Simulation summary

We ran HSE06 on RbCu$_2$Br$_3$ (space group Cmcm, orthorhombic) and found that its theoretical smallest direct gap is 3.41 eV. We ran HSE (25% exact exchange in Si, 33% in Ge) defect energies with mass action on SiGe grown at 800 °C with 8% Ge and Ga doping of 10^20.7 cm⁻³ and found that its log₁₀ of the free-hole density n$_h$ in cm⁻³ is 20.69 and its chemical potential excess over saturation is 0.631 eV. We ran HSE06, with the vacuum from r2SCAN on the ScGeO$_2$N (10$\bar{1}$0) surface (space group P6$_3$/mmc, hexagonal) and found that its ionization energy (HSE06) is 6.45 eV and its EA (HSE06) is 3.15 eV. When Cs$_{10}$Cd$_2$O$_7$ (space group P$\bar{1}$, triclinic) is calculated with r²SCAN, the average volume per atom is 29.6 Å³/atom. When LuPdAl$_2$ (space group Cmcm, orthorhombic) is calculated with PBEsol, the formation energy from the elements is -0.79 eV per atom. We ran RPBE on the NpAl$_2$Si$_2$ (11$\bar{2}$0) surface (space group P$\bar{3}$m1, trigonal) and found that its DFT (RPBE) adsorption energy for H* is -0.54 eV, its adsorption energy of CO calculated with the RPBE functional is -0.76 eV and its DFT-RPBE adsorption energy of atomic hydrogen minus that of CO is 0.22 eV. We ran r²SCAN on Na5GdO4 (space group Pmmn) and found that its formation energy from the elements is -1.92 eV per atom. We ran r²SCAN on Zr2Ru2PtGe2 (space group P-4m2) (no spin) and found that its D$_{calc}$ is 9.85 g/cm3, its cohesive energy (E$_{coh}$) is 6.07 eV per atom and its Fermi-level density of states is 0.457 per eV per atom.